- monoclinic LaPd$_3$Ge$_2$ [C2/m]: r2SCAN electrons per atom (filled shells, Ge 4s) 1.4, band centre from the Fermi level (filled shells, Ge 4s) -8.89 eV, electrons per atom (filled shells, Ge 4p) 2.8, band centre from the Fermi level (filled shells, Ge 4p) -3.25 eV
- Mg2CuAg [P4/mmm]: r2SCAN electrons per atom (filled shells, Cu 3d) 9.9, band centre from the Fermi level (filled shells, Cu 3d) -3.12 eV, electrons per atom (filled shells, Ag 4d) 9.9, band centre from the Fermi level (filled shells, Ag 4d) -5.44 eV